First-principles data

- Al3GaO6 (R3, rhombohedral), shear strain of +4.5% between the [11-20] and [1-100] directions: PBEsol hole eff. mass (directional harmonic avg.) 1.570 m₀, strain energy 7.910 meV per atom, shearing stress (τ) 6.351 GPa
- GeSb2Te4 (GST124), 2D slab: LDA (remark: doubtful) E_vac − E_CBM 5.15 eV